Simulation summary

SiClF–NiSi(010) adsorption system (nickel/silicon surface termination, Miller indices in the b < a < c setting) by rev-vdW-DF2 -> shortest silicon-silicon bond from adsorbate to surface 2.33 Å, shortest Cl-Ni distance (adsorbate Cl, surface Ni) 2.46 Å, intramolecular F–Si bond length of the adsorbed species 1.61 Å, intramolecular Si–Cl bond length of the adsorbed species 2.15 Å
SiCl3 adsorbed on Si-terminated tetragonal MoSi2(112) precovered with 16.9 F per nm², 1.24 nm² cell by rev-vdW-DF2 (remark: the surface itself rearranges; the layer rearranges into a higher form than its reference, and a lower one may exist; may include a further rebuilding of the surface) -> shortest silicon-silicon bond from adsorbate to surface 2.41 Å, length of the longest Cl-Si bond within the adsorbed species 2.04 Å